Simulation summary

Crystal & System & Functional & Remark & Computed mean energy of the second-lowest minority-spin Si p level in the gap (above the valence band edge) [eV] & Computed bottom of the second-lowest minority-spin Si p level in the gap (above the valence band edge) [eV] & Computed top of the second-lowest minority-spin Si p level in the gap (above the valence band edge) [eV] & Filling of the second-lowest minority-spin Si p level in the gap [%] & Share on Si of the second-lowest minority-spin Si p level in the gap [%] \\
\hline
Si-substituted cubic BN (F-43m) ([Si] = 2.7×10²¹ cm⁻³, 3.12% of N sites) & periodic array of neutral dopants, at the undoped r2SCAN lattice, site symmetry 3m, no spin-orbit coupling & r2SCAN & not checked against measurements; another form is close in energy, and other methods may prefer it & 2.87 & 2.60 & 3.09 & 0.0 & 27 \\